Calculated properties

Ti<sub>4</sub>V<sub>7</sub>ReO<sub>28</sub> in R3 by HSE06 → calculated least direct gap 1.00 eV
LiNiSnO4 in Imma by r²SCAN+U → calculated least direct gap 0.85 eV
RbKTe<sub>2</sub> in Pmc2<sub>1</sub> by HSEsol → calculated least direct gap 1.66 eV, calculated band gap with spin-orbit coupling 1.49 eV, density 4.31 g/cm³, energy above competing phases 15 meV/atom
YTiSbO<sub>6</sub> in P-31c by HSE06 → calculated least direct gap 4.81 eV
R-13B1 in Cmc2<sub>1</sub> by HSE06 → calculated least direct gap 6.36 eV
yttrium sesquioxide in R-3 by HSE06 → calculated least direct gap 5.72 eV; vs lab value: Y2O3 (Ia-3): band gap = 5.5 eV
HgZn2Te3 in Cc by HSE06 → calculated least direct gap 1.33 eV, density 6.39 g/cm³, energy above competing phases 5 meV/atom
Hg3TeS2 in C2 by HSE06 → calculated least direct gap 1.38 eV, calculated band gap with spin-orbit coupling 1.27 eV